Relaxed structures from a DFT study of Mg on Ga's site at the P core of the 30° Shockley partial in GaP (F-43m)

They can include metastable forms and reference structures, such as a clean host or a free molecule. Learned potentials proposed many of the starting structures, and made any amorphous part.

The defect in the dipole's cell (Ga287MgP288, charge -3), relaxed in r2SCAN:
576
Lattice="20.6184 -18.908 0.9328 19.5518 18.908 -0.8187 0 0 15.4207" pbc="T T T"
P 12.012 9.042 -0.349
Ga 27.625 9.837 -0.267
P 16.525 5.884 -0.185
Ga 25.439 6.677 -0.194
P 18.736 9.028 -0.156
P 25.413 9.031 -0.194
Ga 14.255 9.819 -0.227
P 14.282 12.188 -0.198
Ga 23.283 3.532 -0.095
P 23.223 5.889 -0.145
Ga 18.754 6.666 -0.148
Ga 20.964 9.815 -0.146
P 20.968 12.173 -0.107
Ga 16.524 12.967 -0.122
Ga 23.193 12.964 -0.128
Ga 14.584 0.349 0.041
P 16.582 15.329 -0.036
P 23.212 15.319 -0.047
Ga 18.823 16.131 -0.006
P 12.464 -0.517 0.137
Ga 25.824 -2.746 0.226
Ga 12.513 -2.83 0.295
P 28.167 -6.666 0.387
P 30.424 -3.446 0.387
Ga 10.323 -6.055 0.452
Ga 30.407 -5.834 0.478
P 10.352 -3.754 0.479
P 8.072 -6.738 0.587
Ga 5.873 -2.781 0.728
Ga 32.692 -2.7 0.828
P 5.879 -0.42 0.959
Ga 3.743 0.411 0.984
P 39.603 -0.409 1.072
Ga 37.415 0.396 1.125
P 32.865 -0.353 1.232
P 4.055 2.766 1.181
Ga 6.346 3.506 1.267
P 6.388 5.885 1.341
Ga 33.163 3.605 1.446
P 33.201 5.952 1.482
Ga 8.641 6.659 1.5
P 10.976 2.659 1.595
P 30.95 2.889 1.611
P 13.155 5.875 1.644
Ga 28.758 6.731 1.614
P 28.747 9.07 1.637
Ga 10.891 9.856 1.553
P 9.193 -0.64 1.74
Ga 13.197 3.497 1.705
P 26.558 5.902 1.726
Ga 15.388 6.664 1.728
P 15.381 9.032 1.712
Ga 24.302 9.817 1.743
P 17.724 2.743 1.821
P 24.404 2.748 1.837
Ga 19.94 3.528 1.839
Ga 26.611 3.542 1.777
P 19.884 5.888 1.787
Ga 22.106 6.673 1.783
P 22.08 9.03 1.777
Ga 17.616 9.815 1.769
P 17.631 12.177 1.807
P 24.298 12.169 1.78
Ga 19.863 12.967 1.83
P 28.885 -0.388 1.881
Ga 24.533 0.39 1.934
P 19.904 15.326 1.913
Ga 22.132 16.131 1.903
P 15.709 -0.412 1.989
P 22.326 -0.404 1.968
Ga 11.324 0.311 1.975
Ga 17.889 0.385 1.968
P 18.002 -16.143 2.128
Ga 20.23 -15.346 2.102
P 20.237 -3.546 2.101
Ga 15.791 -2.768 2.116
Ga 22.456 -2.761 2.105
P 20.296 -12.984 2.171
Ga 15.866 -12.183 2.224
Ga 22.532 -12.201 2.186
P 15.871 -9.83 2.245
P 22.551 -9.837 2.206
Ga 18.091 -9.046 2.203
P 18.071 -6.689 2.183
P 24.779 -6.693 2.221
Ga 20.291 -5.904 2.169
P 13.61 -3.61 2.213
P 26.971 -3.534 2.196
Ga 29.203 -2.707 2.238
Ga 30.937 0.631 2.243
Ga 24.79 -9.059 2.255
Ga 13.634 -5.949 2.257
Ga 27.014 -5.897 2.288
P 29.275 -9.861 2.391
Ga 11.433 -9.102 2.36
P 11.433 -6.776 2.371
P 31.53 -6.666 2.441
Ga 9.214 -2.923 2.362
Ga 6.966 -5.949 2.534
P 6.974 -3.609 2.605
Ga 33.782 -5.913 2.652
P 33.834 -3.549 2.739
Ga 36.099 -2.779 2.834
Ga 7.226 0.307 2.828
P 2.658 -0.409 2.883
Ga 0.487 0.402 2.929
P 36.325 -0.419 3.04
Ga 34.137 0.362 3.134
P 7.509 2.671 3.182
P 34.243 2.753 3.332
P 9.774 5.822 3.446
Ga 32.099 6.727 3.433
Ga 9.797 3.413 3.471
P 29.858 6.022 3.545
Ga 12.008 6.651 3.548
P 12.013 9.039 3.505
Ga 29.885 3.701 3.551
Ga 14.254 9.822 3.629
Ga 27.635 9.843 3.584
P 14.362 2.733 3.677
P 27.726 2.761 3.698
Ga 16.583 3.524 3.73
P 16.53 5.888 3.671
P 23.229 5.892 3.709
Ga 18.757 6.67 3.708
Ga 25.445 6.687 3.659
P 18.74 9.032 3.698
P 25.419 9.04 3.66
Ga 20.968 9.82 3.709
P 14.275 12.193 3.66
P 20.978 12.178 3.745
Ga 16.519 12.968 3.738
Ga 23.204 12.974 3.722
Ga 27.8 0.378 3.825
P 21.072 2.744 3.779
Ga 23.284 3.533 3.759
P 16.57 15.33 3.831
P 23.242 15.329 3.794
P 19.009 -0.402 3.907
P 25.607 -0.402 3.9
Ga 14.546 0.373 3.875
Ga 21.209 0.386 3.888
Ga 18.812 16.129 3.858
P 21.322 -16.139 4.024
Ga 23.574 -15.349 4.046
Ga 19.114 -2.76 4.021
P 12.364 -0.432 3.959
Ga 16.9 -15.35 4.073
P 16.962 -12.987 4.137
P 23.641 -12.984 4.116
Ga 19.186 -12.198 4.107
P 19.202 -9.836 4.129
Ga 21.43 -9.052 4.13
P 21.414 -6.691 4.106
Ga 16.955 -5.906 4.114
Ga 23.644 -5.91 4.132
P 16.908 -3.552 4.052
P 23.589 -3.55 4.056
Ga 12.465 -2.789 4.105
Ga 25.815 -2.752 4.089
Ga 25.895 -12.223 4.191
P 25.918 -9.845 4.196
Ga 14.763 -9.055 4.189
P 14.747 -6.71 4.181
P 28.169 -6.666 4.241
P 30.437 -3.443 4.238
P 12.548 -9.844 4.278
Ga 28.16 -9.049 4.293
Ga 10.309 -5.966 4.288
Ga 30.411 -5.834 4.331
P 10.291 -3.638 4.296
P 8.079 -6.724 4.438
Ga 5.914 -2.76 4.571
Ga 32.727 -2.733 4.672
P 6.024 -0.407 4.744
Ga 31.004 0.628 4.725
Ga 3.848 0.386 4.78
P 39.559 -0.409 4.959
Ga 37.368 0.395 5.017
P 4.08 2.752 5.022
P 33.051 -0.412 5.081
Ga 6.374 3.472 5.112
P 6.4 5.864 5.184
Ga 33.183 3.611 5.283
P 33.209 5.956 5.34
Ga 8.65 6.641 5.343
P 30.985 2.873 5.429
Ga 10.891 9.854 5.407
P 9.076 -0.561 5.522
P 10.978 2.676 5.474
P 13.159 5.881 5.503
Ga 28.755 6.749 5.496
P 28.745 9.089 5.504
Ga 13.196 3.505 5.573
Ga 26.604 3.551 5.613
P 19.887 5.89 5.642
P 26.557 5.911 5.582
Ga 15.392 6.668 5.584
Ga 22.108 6.676 5.636
P 15.385 9.036 5.566
P 22.083 9.034 5.631
Ga 17.621 9.817 5.623
Ga 24.305 9.825 5.598
P 24.304 12.177 5.633
P 29.061 -0.338 5.728
P 17.727 2.746 5.681
P 24.399 2.751 5.693
Ga 19.945 3.529 5.696
P 17.64 12.179 5.659
Ga 19.873 12.971 5.682
Ga 22.159 16.136 5.745
P 15.671 -0.403 5.825
P 22.31 -0.406 5.837
Ga 11.169 0.313 5.847
Ga 17.867 0.387 5.81
Ga 24.506 0.392 5.813
P 19.925 15.33 5.761
P 17.991 -16.144 5.989
Ga 20.222 -15.347 5.961
P 20.293 -12.984 6.028
Ga 22.529 -12.197 6.042
P 18.072 -6.689 6.045
Ga 20.291 -5.905 6.028
P 13.573 -3.56 6.044
P 20.236 -3.548 5.963
P 26.993 -3.514 6.048
Ga 15.772 -2.76 5.965
Ga 22.454 -2.762 5.965
Ga 15.872 -12.183 6.082
P 15.875 -9.832 6.108
P 22.552 -9.832 6.061
Ga 24.792 -9.053 6.107
Ga 18.093 -9.045 6.063
P 24.787 -6.684 6.074
Ga 13.617 -5.911 6.101
Ga 27.023 -5.881 6.139
Ga 29.231 -2.675 6.086
P 29.279 -9.873 6.239
Ga 11.424 -9.062 6.212
P 11.411 -6.723 6.213
Ga 9.18 -2.759 6.223
P 31.528 -6.667 6.296
Ga 6.97 -5.928 6.387
Ga 33.779 -5.911 6.517
P 6.981 -3.593 6.462
P 33.822 -3.546 6.617
Ga 36.085 -2.768 6.702
P 2.728 -0.404 6.698
Ga 7.314 0.313 6.747
Ga 0.545 0.399 6.76
P 36.256 -0.404 6.94
Ga 34.051 0.421 7.056
P 7.508 2.694 7.06
P 34.233 2.785 7.198
Ga 9.789 3.435 7.338
P 9.776 5.84 7.304
Ga 32.09 6.734 7.286
Ga 29.891 3.6 7.386
P 29.874 5.956 7.39
Ga 12.01 6.661 7.405
P 12.016 9.047 7.36
Ga 27.629 9.865 7.44
P 14.361 2.741 7.537
P 27.708 2.778 7.543
P 16.532 5.893 7.528
Ga 25.443 6.689 7.517
P 25.419 9.045 7.516
Ga 14.259 9.823 7.483
P 14.286 12.191 7.512
Ga 27.877 0.425 7.619
P 21.072 2.745 7.637
Ga 16.581 3.528 7.589
Ga 23.285 3.537 7.616
P 23.226 5.896 7.566
Ga 18.76 6.673 7.563
P 18.743 9.035 7.554
Ga 20.971 9.823 7.564
P 20.981 12.183 7.601
Ga 16.529 12.97 7.589
Ga 23.208 12.98 7.576
P 25.666 -0.39 7.728
Ga 14.526 0.378 7.73
Ga 21.187 0.386 7.746
P 16.59 15.331 7.676
P 23.246 15.336 7.652
Ga 18.835 16.131 7.706
P 12.343 -0.411 7.78
P 18.985 -0.401 7.757
P 21.338 -16.141 7.87
Ga 23.589 -15.353 7.884
Ga 16.902 -15.347 7.936
P 16.888 -3.546 7.904
P 23.599 -3.544 7.91
Ga 19.099 -2.759 7.874
Ga 25.826 -2.744 7.938
P 16.964 -12.985 7.997
P 23.647 -12.987 7.963
Ga 19.189 -12.197 7.965
Ga 25.9 -12.224 8.029
P 19.206 -9.836 7.986
P 25.919 -9.846 8.042
Ga 21.434 -9.05 7.986
Ga 14.752 -9.045 8.039
P 14.729 -6.695 8.025
P 21.42 -6.689 7.962
Ga 16.943 -5.901 7.967
Ga 23.65 -5.906 7.986
Ga 12.443 -2.762 7.966
P 12.531 -9.822 8.133
Ga 28.159 -9.046 8.136
P 28.167 -6.665 8.092
Ga 10.298 -5.919 8.145
P 10.264 -3.591 8.144
P 30.424 -3.446 8.097
Ga 30.407 -5.834 8.186
P 8.076 -6.706 8.292
Ga 5.919 -2.754 8.427
Ga 32.692 -2.701 8.539
P 6.029 -0.395 8.616
Ga 3.855 0.394 8.634
P 39.623 -0.409 8.797
Ga 37.43 0.394 8.845
P 32.862 -0.355 8.946
P 4.076 2.762 8.875
Ga 6.358 3.514 8.957
P 6.393 5.895 9.035
Ga 33.163 3.606 9.157
P 33.203 5.953 9.191
Ga 8.642 6.679 9.184
P 10.971 2.694 9.331
P 30.951 2.89 9.322
Ga 28.76 6.747 9.324
P 28.745 9.09 9.346
Ga 10.895 9.863 9.26
Ga 13.19 3.514 9.431
P 13.159 5.89 9.358
P 26.561 5.911 9.436
Ga 15.393 6.672 9.441
P 15.387 9.04 9.423
P 9.096 -0.532 9.525
P 17.722 2.747 9.538
P 24.406 2.752 9.547
Ga 26.613 3.549 9.487
P 19.885 5.89 9.499
Ga 22.107 6.677 9.494
P 22.083 9.034 9.487
Ga 17.622 9.822 9.479
Ga 24.305 9.826 9.453
P 17.641 12.185 9.517
P 24.303 12.178 9.489
Ga 19.876 12.975 9.538
P 28.885 -0.388 9.591
Ga 24.533 0.392 9.644
Ga 19.94 3.529 9.552
P 19.929 15.335 9.622
Ga 22.166 16.139 9.605
P 15.656 -0.398 9.681
P 22.326 -0.403 9.678
Ga 11.205 0.33 9.709
Ga 17.852 0.386 9.666
P 18.009 -16.145 9.839
Ga 20.237 -15.349 9.81
P 20.236 -3.545 9.811
Ga 15.754 -2.754 9.821
Ga 22.456 -2.761 9.815
P 20.301 -12.987 9.882
Ga 15.867 -12.181 9.935
Ga 22.536 -12.203 9.894
P 22.555 -9.838 9.916
Ga 18.092 -9.044 9.914
P 18.071 -6.688 9.893
P 24.781 -6.693 9.929
Ga 20.291 -5.903 9.879
P 13.556 -3.561 9.897
P 26.973 -3.534 9.906
Ga 29.203 -2.707 9.948
P 15.872 -9.828 9.955
Ga 24.793 -9.059 9.959
Ga 13.607 -5.904 9.954
Ga 27.015 -5.897 9.996
Ga 30.936 0.632 9.954
P 29.277 -9.847 10.087
Ga 11.411 -9.025 10.072
P 11.386 -6.673 10.087
P 31.533 -6.661 10.149
Ga 9.174 -2.746 10.1
Ga 6.968 -5.931 10.243
P 6.984 -3.597 10.316
Ga 33.786 -5.909 10.362
P 33.837 -3.546 10.448
Ga 36.104 -2.778 10.544
P 2.761 -0.4 10.575
Ga 0.56 0.396 10.634
Ga 7.278 0.381 10.571
P 36.328 -0.419 10.752
Ga 34.139 0.362 10.844
P 7.486 2.743 10.903
P 34.247 2.752 11.04
P 9.762 5.889 11.138
Ga 32.095 6.739 11.131
Ga 9.768 3.506 11.165
P 12.017 9.055 11.215
Ga 29.885 3.705 11.259
P 29.858 6.027 11.251
Ga 12.009 6.671 11.258
Ga 14.258 9.831 11.339
Ga 27.637 9.853 11.296
P 14.35 2.736 11.393
P 27.726 2.762 11.407
Ga 16.57 3.525 11.445
P 16.528 5.891 11.384
P 23.229 5.894 11.419
Ga 18.756 6.672 11.419
Ga 25.446 6.692 11.369
P 18.742 9.034 11.409
P 25.42 9.046 11.37
Ga 20.97 9.822 11.419
P 14.28 12.2 11.37
Ga 16.524 12.973 11.447
Ga 23.209 12.977 11.433
Ga 27.8 0.379 11.534
P 21.072 2.744 11.49
Ga 23.283 3.534 11.469
P 20.982 12.183 11.456
P 16.579 15.334 11.539
P 23.252 15.337 11.515
P 12.327 -0.414 11.641
P 18.994 -0.401 11.601
P 25.607 -0.403 11.609
Ga 14.497 0.367 11.59
Ga 21.198 0.385 11.591
Ga 18.823 16.132 11.562
P 21.339 -16.141 11.73
Ga 23.588 -15.354 11.74
P 16.894 -3.547 11.748
Ga 19.103 -2.758 11.724
Ga 16.905 -15.351 11.782
P 16.966 -12.987 11.846
P 23.649 -12.987 11.823
Ga 19.19 -12.199 11.815
P 19.205 -9.837 11.838
Ga 21.433 -9.053 11.839
P 21.416 -6.692 11.815
Ga 16.948 -5.901 11.816
Ga 23.646 -5.912 11.841
P 23.59 -3.551 11.765
Ga 25.816 -2.754 11.799
Ga 12.444 -2.737 11.821
Ga 25.899 -12.212 11.887
P 25.92 -9.838 11.901
Ga 14.759 -9.042 11.889
P 14.735 -6.694 11.87
P 28.171 -6.664 11.95
P 30.438 -3.442 11.948
P 12.542 -9.827 11.965
Ga 28.163 -9.046 11.999
Ga 10.273 -5.864 12.04
Ga 30.412 -5.832 12.041
P 10.227 -3.5 12.076
P 8.072 -6.71 12.152
Ga 5.935 -2.781 12.283
Ga 32.728 -2.732 12.381
Ga 31.002 0.629 12.434
P 6.115 -0.417 12.475
Ga 3.91 0.394 12.514
P 39.586 -0.406 12.651
Ga 37.386 0.396 12.718
P 4.081 2.763 12.735
P 33.048 -0.411 12.788
Ga 6.349 3.532 12.815
P 6.393 5.905 12.896
Ga 33.184 3.611 12.986
P 33.209 5.956 13.036
P 10.899 2.768 13.124
P 30.986 2.874 13.137
Ga 8.648 6.664 13.055
Ga 10.893 9.861 13.119
P 13.154 5.886 13.213
Ga 28.755 6.745 13.204
P 28.745 9.083 13.212
Ga 13.145 3.505 13.267
Ga 26.604 3.549 13.322
P 26.555 5.909 13.291
Ga 15.386 6.67 13.295
Ga 22.105 6.67 13.346
P 15.384 9.038 13.277
P 22.077 9.027 13.342
Ga 17.619 9.817 13.334
Ga 24.299 9.813 13.31
P 29.06 -0.338 13.437
P 17.723 2.742 13.389
P 24.398 2.749 13.402
Ga 19.94 3.526 13.406
P 19.883 5.886 13.353
P 17.639 12.179 13.37
P 24.289 12.162 13.35
Ga 19.872 12.971 13.392
P 15.676 -0.408 13.523
P 22.305 -0.407 13.54
Ga 17.866 0.382 13.514
Ga 24.503 0.389 13.52
P 19.921 15.331 13.473
Ga 22.153 16.137 13.459
P 17.998 -16.143 13.696
Ga 20.231 -15.348 13.667
P 20.297 -12.985 13.737
Ga 22.534 -12.199 13.749
P 18.069 -6.688 13.746
Ga 20.289 -5.905 13.734
P 13.575 -3.57 13.738
P 20.232 -3.547 13.665
Ga 15.77 -2.763 13.67
Ga 22.451 -2.764 13.671
Mg 11.093 0.342 13.665
Ga 15.872 -12.18 13.785
P 15.874 -9.828 13.807
P 22.555 -9.834 13.771
Ga 24.794 -9.054 13.818
Ga 18.093 -9.044 13.767
P 24.788 -6.685 13.785
Ga 13.621 -5.915 13.803
P 26.994 -3.516 13.758
Ga 29.231 -2.675 13.796
Ga 11.424 -9.072 13.906
P 11.416 -6.736 13.902
Ga 27.025 -5.884 13.851
P 29.279 -9.857 13.953
P 31.529 -6.662 14.008
Ga 6.954 -5.964 14.105
Ga 9.152 -2.861 14.136
Ga 33.78 -5.908 14.227
P 6.945 -3.631 14.198
P 33.823 -3.544 14.326
Ga 36.085 -2.766 14.408
P 2.736 -0.401 14.409
Ga 0.546 0.399 14.463
Ga 7.038 0.363 14.524
P 36.257 -0.401 14.636
Ga 34.051 0.423 14.759
P 7.447 2.716 14.759
P 9.091 -0.617 14.919
P 34.232 2.788 14.904
Ga 9.759 3.45 15.016
P 9.755 5.851 15.027
Ga 32.095 6.717 14.985
Ga 29.89 3.595 15.095
P 29.874 5.95 15.098
Ga 12.001 6.654 15.113
P 14.346 2.714 15.23
Ga 27.874 0.423 15.329
P 21.071 2.742 15.345
P 27.706 2.775 15.253
Ga 16.565 3.517 15.292
P 25.663 -0.392 15.437
P 18.99 -0.403 15.463
Ga 21.19 0.383 15.454
P 21.334 -16.14 15.583
Ga 23.583 -15.351 15.599
Ga 16.902 -15.345 15.642
P 16.897 -3.552 15.606
P 23.596 -3.545 15.618
Ga 19.105 -2.761 15.581
P 16.963 -12.982 15.702
P 23.646 -12.985 15.677
Ga 19.188 -12.196 15.671
P 19.204 -9.834 15.693
Ga 14.756 -9.054 15.744
Ga 21.433 -9.05 15.694
P 14.737 -6.704 15.728
P 21.417 -6.689 15.67
Ga 16.948 -5.906 15.674
Ga 23.648 -5.907 15.696
Ga 25.897 -12.218 15.752
P 12.539 -9.846 15.823
P 25.918 -9.842 15.761
Ga 28.16 -9.048 15.857
